Calculated properties

Formula & Case & Functional & Remark & Result \\
\hline
silicon (001) (clean, 2x1 reconstruction) & band of the bend of SiH bonded to two Cl and Ge (the higher in wavenumber of 2 such; one mode per cell) at the reacting site after the step SiH2Cl2(g) → SiHCl2* + H* (at the two atoms of one dimer (bare Si and bare Ge)), 2.4 nm² cell & DFT-PBEsol & not checked against measurements; the product may have lower forms & infrared intensity I$_{⊥}$ (per cell, field perpendicular to the surface plane) 0.9 km/mol \\
a-InGaZnO$_{4}$ with 6.9 surface OH sites per nm² & band of the bend of OH bonded to Al and In (the higher in wavenumber of 2 such; one mode per cell) at the reacting site before the step O-AlCl2* + H2O → O-AlCl(OH)* + HCl (earlier: AlCl3 monomer binds at O-H and loses Cl as HCl), 1.2 nm² cell & DFT-PBEsol & not checked against measurements; one small patch, and a learned potential made the glass & infrared intensity I$_{⊥}$ (per cell, field perpendicular to the surface plane) 6.0 km/mol \\
hydroxylated (101) face of α-cristobalite SiO$_{2}$ with 4.9 OH nm⁻² present as single silanols & band of the skeletal bend at CH bonded to two C and Hf (the lower in wavenumber of 2 such; 4 modes per cell) at the reacting site after the step O-Hf(C5H5)2Cl* + H2O → O-Hf(C5H5)2(OH)* + HCl (earlier: HfCp2Cl2 binds at O-H and loses Cl as HCl), 1.6 nm² cell & DFT-PBEsol & not checked against measurements; another conformer than in r2SCAN+rVV10; the product may have lower forms; rough, from few k-points & per-cell infrared absorption intensity summed over x and y in the surface plane 8.6 km/mol \\
β-Si$_{3}$N$_{4}$(0001) with NH$_{2}$ and NH coverages of 6.0 and 6.0 nm⁻² & band of the Mo-C stretch of C bonded to Mo and O (mixed with the torsion of NH2 bonded to Si; the lower in wavenumber of 2 such; one mode per cell) at the reacting site after the step Mo(CO)6 → Mo(CO)5* + CO, 1.5 nm² cell & DFT-PBEsol & not checked against measurements; the product may have lower forms; less sure, as it couples to atoms that were held & infrared intensity I$_{⊥}$ (per cell, field perpendicular to the surface plane) 1.1 km/mol \\
O/Ru(0001) at θ = 1/4 ML, hcp hollow sites, (2×2) & band of the antisymmetric deformation of CH3 bonded to N (mixed with the umbrella of CH3 bonded to N; the highest in wavenumber of 3 such; one mode per cell) at the reacting site after the step SiMe3(NMe2) → SiMe3* + NMe2*, 1.0 nm² cell & DFT-PBEsol & not checked against measurements; the product may have lower forms & infrared intensity I$_{⊥}$ (per cell, field perpendicular to the surface plane) 0.1 km/mol \\
hydroxylated α-Al$_{2}$O$_{3}$(0001) surface with 15.3 bridging OH groups per nm² & band of the bend of OH bonded to two Al (the 3rd highest in wavenumber of 3 such; 2 modes per cell) at the reacting site before the step Ru(dmbd)(CO)3 → Ru(dmbd)(CO)2* + CO (dmbd = 2,3-dimethylbutadiene), 1.4 nm² cell & rev-vdW-DF2 & not checked against measurements; less sure, as it couples to atoms that were held & infrared intensity I$_{⊥}$ (per cell, field perpendicular to the surface plane) 5.9 km/mol \\